With DFT-HSE06, we obtain for Ta in an interstitial position in sapphire (Al₂O₃) (charge +2, spin 1/2, about Ci symmetry, nucleus: Al with 6 O at 1.80 to 2.00 Å, 2.91 Å from the atom with the most spin, mean of 2 alike) (remark: this charge is never the stable one; the isotropic part lacks core polarization) a smallest-magnitude principal component of A(²⁷Al) of 11.3 MHz, an aluminum-27 A-tensor principal value ranked second by magnitude of 11.7 MHz and a principal ²⁷Al hyperfine coupling of largest magnitude of 13.6 MHz.

Calculations on Al-site Ir in wurtzite AlN (charge 0, spin 1, about C3v symmetry, nucleus: Al with 4 N at 1.88 to 1.91 Å, 2.96 Å from the atom with the most spin, mean of 3 alike) with DFT-HSE06 (remark: the isotropic part lacks core polarization) yield a smallest-magnitude principal component of A(²⁷Al) of -1.12 MHz, an aluminum-27 A-tensor principal value ranked second by magnitude of -2.93 MHz and a principal ²⁷Al hyperfine coupling of largest magnitude of -2.98 MHz.